formula  space group  case  functional  remark  result  lab value
Ge1 O2  R3, no. 146  -  r2SCAN+rVV10  -  calculated density 3.44 g/cc; energy relative to the most stable decomposition products 173 meV/atom; atomization energy per atom 4.98 eV/atom  Ge1 O2 (amorphous): density 3.63 g/cm³ (290 K); Ge1 O2 (phase not stated): cohesive energy 5.01 eV per atom (heats of formation)
Ba3 S1 Se3 Sn1  R3m, no. 160  -  r2SCAN  -  calculated density 4.78 g/cc; energy relative to the most stable decomposition products 10 meV/atom; atomization energy per atom 4.41 eV/atom  -
Ge5 Ru3 Y2  Ibam, no. 72  -  PBEsol, Reuss's bound at 300 K  -  BR (300 K, PBEsol) 144.5 GPa  -
As1 Ga2 H2 Sr1  P1, no. 1  -  a fit to the RPA's screening (on r2SCAN's bands)  -  range-separation parameter μ 1.16 Å⁻¹  -
Ag1 Nb2 S4  P3m1, no. 156  -  r2SCAN, from the optical spectrum  -  Drude plasma frequency 2.38 eV  -
MgPtIr2O6  Cmmm  -  r2SCAN  -  total magnetic moment per atom 0.16 μB per atom  -
As1 Te1 Zr1  Immm, no. 71  -  r2SCAN  -  formation energy from the elements -1.02 eV/atom  -
Li1 O2 Ta1  P6₃/mmc, no. 194  -  r2SCAN  -  direction-averaged phonon thermal conductivity of the isotopically pure crystal at room temperature from the Boltzmann transport equation with r2SCAN 27.35 W/(m K); 4ph scattering rate Γ_4ph normalised by the total rate for heat-carrying modes at room temperature (BTE with r2SCAN force constants) 10 %  -
Ba1 Br3  P1̄, no. 2  -  r2SCAN+rVV10  -  total magnetic moment per atom 0.00 μB per atom  -
Ag4 Br1 Cu1 I4  I4̄, no. 82  -  r2SCAN  -  total magnetic moment per atom 0.00 μB per atom  -
InBi  P4/nmm  -  phonons alone in r2SCAN, at 300 K  -  r2SCAN electron mean free path at room temperature 9.1 nm  -
Ba1 Ge4 Sn2  Cmcm, no. 63  -  r2SCAN+rVV10, from the Fermi surface  -  mean plasma energy ħω_p 3.82 eV  -
Ir1 O6 Pr2 Sc1  P2₁/c, no. 14  -  r2SCAN  -  formation energy from the elements -2.98 eV/atom  -
Cu1 Hf1  Pm3̄m, no. 221  -  r2SCAN  -  highest magnetic moment on any atom 0.33 μB; μ_0M_s 0.25 T; magnitude of the spin polarization at the Fermi level 25 %; energy advantage of parallel spin alignment over the best alternative arrangement 39 meV per magnetic atom  -
ThMn3Al2  Cmmm  -  r2SCAN  -  atomic volume 18.0 Å^3/atom  -
Ba4 O12 Si1 Sn3  Im3̄m, no. 229  -  r2SCAN  -  total magnetic moment per atom 0.00 μB per atom  -
Br6 Cd1 Cs2 Sr1  P2₁/c, no. 14  -  r2SCAN+rVV10  -  formation energy from the elements -1.88 eV/atom  -
Li1 S2 Sb1  P4₁2₁2, no. 92  -  r2SCAN+rVV10  -  energy relative to the most stable decomposition products 14 meV/atom  -
SnNb2Se4  R-3m  -  r2SCAN+rVV10  the magnetic order is undecided  highest magnetic moment on any atom 0.06 μB; μ_0M_s 0.02 T; magnitude of the spin polarization at the Fermi level 29 %; energy advantage of parallel spin alignment over the best alternative arrangement 0.4 meV per magnetic atom  -
I1 Sb1 Zn2  Pna2₁, no. 33  temperature: 300  Boltzmann equation in PET-MAD, on a structure that the potential relaxed and DFT didn't  -  average lattice thermal conductivity at room temperature from the Boltzmann transport equation with a machine-learned potential 0.63 W/(m K); κL along the highest-κL direction (BTE, MLIP, 300 K) 0.72 W/(m K); κL along the lowest-κ direction at room temperature (MLIP, BTE) 0.58 W/(m K); highest-to-lowest directional ratio of lattice thermal conductivity κl at room temperature obtained by solving the BTE with a machine learning potential (MLP) 1.24; isotopically pure mean κL at room temperature (MLIP, BTE) 0.64 W/(m K); MLIP-predicted mean relative line width of the phonon modes at room temperature from the Peierls-Boltzmann equation 7.3 %  -
In1 Na1 Se2  I4̄2d, no. 122  -  DD-RSH-CAM with spin-orbit coupling  -  calculated electronic band gap 3.04 eV  -
Hf2 O7 Rb2 Sn1  P1̄, no. 2  -  HSE06  -  calculated electronic band gap 4.88 eV  -
As1 H1 Si1  P3m1, no. 156  -  at 0 K, r2SCAN  -  max. clamped EO coefficient rij 3.10 pm/V; largest n³r at constant strain 20.0 pm/V; clamped (n³r/ε)_max with ε along the field 5.73 pm/V  -
HgSnS3  C2221  -  DD-r2SCANH with spin-orbit coupling  -  calculated electronic band gap 2.33 eV  -
Br4 Hg1 Li2  Pmn2₁, no. 31  -  PBEsol  -  atomic volume 28.5 Å^3/atom  -
Cl1 In1 S3 Zr1  P2₁/m, no. 11  -  r2SCAN+rVV10  -  calculated density 3.94 g/cc; energy relative to the most stable decomposition products 44 meV/atom; atomization energy per atom 4.60 eV/atom  -
As1 Sr1  P6₃/mmc, no. 194  -  r2SCAN+rVV10  -  calculated electronic band gap 0.00 eV  -
beta-GaO(OH)  Pmn21  wavelength: 532  at 532 nm, r2SCAN carried to HSE06's gap by Miller's rule  -  largest effective NLO coefficient among phase-matching directions at 532 nm 0.00 pm/V; NLO FOM d²/n³ (phase-matched, 532 nm) 0.00 pm²/V²; orientationally averaged second-order non-linear coefficient d for a 532 nm pump 0.70 pm/V; NLO coefficient d at 532 nm for parallel fundamental and second-harmonic polarizations in the optimum orientation 1.00 pm/V  -
Pd4ZnAl3  Im-3m  -  PBEsol  -  formation energy from the elements -0.82 eV/atom  -
Mg2In  Pnma  -  PBEsol  -  calculated density 4.06 g/cc; DOS(EF) 0.40 per eV per atom  -
Hf1 Na2 Se3  C2/c, no. 15  -  r2SCAN+rVV10  -  formation energy from the elements -1.53 eV/atom  -
Ba1 In3 Sn1  I4mm, no. 107  -  PBEsol  -  calculated density 6.61 g/cc; DOS(EF) 0.30 per eV per atom  -